Simulation summary

## (111) surface of germanium with every outermost atom terminated by a single hydrogen atom, etch step (*Ge)2GeF2 + HF(g) + HF(g) → (*Ge)GeF3 + *GeH + HF(g) (HF breaking the Ge-Ge back bond, with a second HF as the proton's relay; once the site has reacted with 1 HF), A$_{cell}$ = 1.25 nm²
r2SCAN+rVV10 results
remark: not checked against measurements
total binding energy of the two coadsorbed reactants relative to the free molecules and surface (negative if bound): -1.00 eV
energy of the separated products relative to the separated reactants: -0.10 eV
energy change on forming the adsorbed products from the separated reactants: -0.44 eV
desorption energy E$_{des}$ of the volatile product: 0.35 eV

## α-cristobalite SiO2(101) with 4.9 single silanols per nm², reaction O-VCl3* + H2O + H2O → O-VCl2(OH)* + HCl + H2O (co-reactant's ligand exchange; following O-H* + VCl4 → O-VCl3* + HCl; the grafted V is bonded to one O and one OH of the surface), 1.63 nm² cell
HSE06-D3(BJ)//r2SCAN+rVV10 results
remark: not checked against measurements
adsorption energy of both molecules together, before reaction, negative if bound: -1.58 eV
overall reaction energy, from separated reactants to separated products: 0.06 eV
pre-desorption reaction energy, from separated reactants to adsorbed products: -0.67 eV
combined desorption energy of both gas-phase products: 0.74 eV

## Si$_{3}$N$_{4}$ (amorphous, surface NH$_{2}$: 4.3 nm⁻², surface NH: 4.3 nm⁻²), etch step (*N)2(*NH)Si(NH2) + HF(g) + NH3(g) → (*N)2SiF(NH2)···*NH2 + NH3(g) (HF adding across the Si-N back bond (to *NH), with NH3 as the proton's relay), at the Si initially bonded to N at 1.71, 1.71, 1.81 and 1.85 Å, 1.16 nm² cell
rev-vdW-DF2//r2SCAN+rVV10 results
remark: not checked against measurements; a proton is already shared or passed in the adsorbed state; one patch of a glass that a learned potential made; one site of one small amorphous model; the surface is metastable, as it has a lower form
total binding energy of the two coadsorbed reactants relative to the free molecules and surface (negative if bound): -1.54 eV

## (2×1)-reconstructed Si$_{0.5}$Ge$_{0.5}$(100) surface with each dimer atom terminated by one hydrogen atom, etch step (*Si)Ge(OH)3 + H2O(g) + H2O(g) → *SiH + Ge(OH)4(g) + H2O(g) (H2O breaking the last Ge-Si back bond, with a second H2O as the proton's relay; once the site has reacted with 2 H2O), four-coordinate Ge site, Ge-O = 1.78/1.79/1.80 Å and Ge-Si = 2.39 Å in the initial state, 2.39 Å bond dissociates, 1.22 nm² periodic cell
r2SCAN+rVV10 results
remark: not checked against measurements; one random arrangement of the alloy
total binding energy of the two coadsorbed reactants relative to the free molecules and surface (negative if bound): -1.12 eV

## hydroxylated MgO(111), with 13.1 bridging OH per nm², etch step *Mg + *OH + HF(g) + H2O(g) → *Mg-F + H2O(g) + H2O(g) (HF turning OH into H2O, with H2O as the proton's relay), 0.91 nm² cell
rev-vdW-DF2//r2SCAN+rVV10 results
remark: not checked against measurements
total binding energy of the two coadsorbed reactants relative to the free molecules and surface (negative if bound): -1.21 eV
energy of the separated products relative to the separated reactants: -0.92 eV

## amorphous Si2N2O with 1.7 NH2, 3.4 OH and 3.4 NH per nm², etch step (*NH)2(*O)Si(OH) + HF(g) + HF(g) → (*NH)2SiF(OH) + *OH + HF(g) (HF breaking the Si-O back bond, with a second HF as the proton's relay), at the Si that starts bonded to O at 1.62, O at 1.66, N at 1.70 and N at 1.73 Å, whose 1.66 Å bond breaks, 1.18 nm² cell
RPBE//r2SCAN+rVV10 results
remark: not checked against measurements; one patch of a glass that a learned potential made; one site of one small amorphous model; the surface is metastable, as it has a lower form
total binding energy of the two coadsorbed reactants relative to the free molecules and surface (negative if bound): -1.13 eV
reaction energy E$_{rxn}$ (separated reactants to separated products, best of the sites sampled): -0.58 eV

## hydroxyl-covered monoclinic ZrO$_{2}$(001) bearing 7.5 μ-OH per nm², etch step *Zr + *OH + HF(g) + NH3(g) → *Zr-F + H2O(g) + NH3(g) (HF turning OH into H2O, with NH3 as the proton's relay), A$_{cell}$ = 1.07 nm²
r2SCAN+rVV10 results
remark: not checked against measurements
total binding energy of the two coadsorbed reactants relative to the free molecules and surface (negative if bound): -1.28 eV
energy of the separated products relative to the separated reactants: 0.30 eV

## (0001) surface of GaN with three quarters of the topmost gallium atoms capped by OH and the remainder by H$_{2}$O, etch step *Ga + *OH + HF(g) + HF(g) → *Ga-F + HF(g) + H2O(g) (HF turning OH into H2O, with a second HF as the proton's relay), 1.05 nm² slab cell
r2SCAN+rVV10 results
remark: not checked against measurements; other bonds change too; the polar slab has an unscreened field; the surface is metastable, as it has a lower form
total binding energy of the two co-adsorbed molecules before reaction (negative if bound): -1.37 eV